First-principles data

Compound, Symmetry, System, Theory, Result
La2Cu2O5, Pnma, temperature: 300, Boltzmann equation in r2SCAN+U, mode-averaged phonon linewidth normalized by frequency at room temperature in r2SCAN with a Hubbard U correction 12.5 %
BaCo2Mn2O8, C2/m, temperature: 300, Boltzmann equation in r2SCAN+U, "mode-averaged phonon linewidth normalized by frequency at room temperature in r2SCAN with a Hubbard U correction 0.6 %; proportion of κ_lat due to intermode phonon tunnelling at room temperature (Boltzmann transport, r²SCAN+U) 1.00 %"
WOF2, I4/m, temperature: 300, Boltzmann equation in r2SCAN+U, "mode-averaged phonon linewidth normalized by frequency at room temperature in r2SCAN with a Hubbard U correction 2.3 %; proportion of κ_lat due to intermode phonon tunnelling at room temperature (Boltzmann transport, r²SCAN+U) 3.42 %"
thallium vanadium oxide (Tl2V3O7), P31c, temperature: 300, Boltzmann equation in r2SCAN+U, mode-averaged phonon linewidth normalized by frequency at room temperature in r2SCAN with a Hubbard U correction 4.4 %; relative coherence contribution to the lattice thermal conductivity at room temperature (r2SCAN+U) 56 %
Mg8Ni5O14, P-1, temperature: 300, Boltzmann equation in r2SCAN+U, "mode-averaged phonon linewidth normalized by frequency at room temperature in r2SCAN with a Hubbard U correction 1.2 %; proportion of κ_lat due to intermode phonon tunnelling at room temperature (Boltzmann transport, r²SCAN+U) 7.17 %"
α-V2CoO6, -, temperature: 300, Boltzmann equation in r2SCAN+U, "mode-averaged phonon linewidth normalized by frequency at room temperature in r2SCAN with a Hubbard U correction 3.4 %; proportion of κ_lat due to intermode phonon tunnelling at room temperature (Boltzmann transport, r²SCAN+U) 9.49 %"
cesium magnesium tungsten oxide (Cs2Mg2W3O12), P213, temperature: 300, Boltzmann equation in r2SCAN+U, mode-averaged phonon linewidth normalized by frequency at room temperature in r2SCAN with a Hubbard U correction 8.5 %
Fe3Ge2O8, Pnnm, temperature: 300, Boltzmann equation in r2SCAN+U, "mode-averaged phonon linewidth normalized by frequency at room temperature in r2SCAN with a Hubbard U correction 1.7 %; proportion of κ_lat due to intermode phonon tunnelling at room temperature (Boltzmann transport, r²SCAN+U) 4.96 %"
Na2PbNiO4, P4122, temperature: 300, Boltzmann equation in r2SCAN+U, "mode-averaged phonon linewidth normalized by frequency at room temperature in r2SCAN with a Hubbard U correction 2.3 %; proportion of κ_lat due to intermode phonon tunnelling at room temperature (Boltzmann transport, r²SCAN+U) 8.18 %"
V3Ni2BiNa2O12, I41/acd, temperature: 300, Boltzmann equation in r2SCAN+U, mode-averaged phonon linewidth normalized by frequency at room temperature in r2SCAN with a Hubbard U correction 3.8 %; relative coherence contribution to the lattice thermal conductivity at room temperature (r2SCAN+U) 50 %
pyrochlore V2Lu2O7, -, temperature: 300, Boltzmann equation in r2SCAN+U, mode-averaged phonon linewidth normalized by frequency at room temperature in r2SCAN with a Hubbard U correction 14.2 %
niobium molybdenum oxide (NbMoO5), Cm, temperature: 300, Boltzmann equation in r2SCAN+U, "mode-averaged phonon linewidth normalized by frequency at room temperature in r2SCAN with a Hubbard U correction 1.4 %; proportion of κ_lat due to intermode phonon tunnelling at room temperature (Boltzmann transport, r²SCAN+U) 1.99 %"
GdTiTaO6, Pna21, temperature: 300, Boltzmann equation in r2SCAN+U, "mode-averaged phonon linewidth normalized by frequency at room temperature in r2SCAN with a Hubbard U correction 2.0 %; proportion of κ_lat due to intermode phonon tunnelling at room temperature (Boltzmann transport, r²SCAN+U) 10.60 %"
alpha-VO5S, -, temperature: 300, Boltzmann equation in r2SCAN+U, "mode-averaged phonon linewidth normalized by frequency at room temperature in r2SCAN with a Hubbard U correction 1.3 %; proportion of κ_lat due to intermode phonon tunnelling at room temperature (Boltzmann transport, r²SCAN+U) 2.79 %"
magnesium nickel oxide (Mg2Ni3O5), P21/m, temperature: 300, Boltzmann equation in r2SCAN+U, "mode-averaged phonon linewidth normalized by frequency at room temperature in r2SCAN with a Hubbard U correction 1.3 %; proportion of κ_lat due to intermode phonon tunnelling at room temperature (Boltzmann transport, r²SCAN+U) 10.95 %"
Ag2BiNi2V2O12As, I41/acd, temperature: 300, Boltzmann equation in r2SCAN+U, mode-averaged phonon linewidth normalized by frequency at room temperature in r2SCAN with a Hubbard U correction 5.3 %; relative coherence contribution to the lattice thermal conductivity at room temperature (r2SCAN+U) 67 %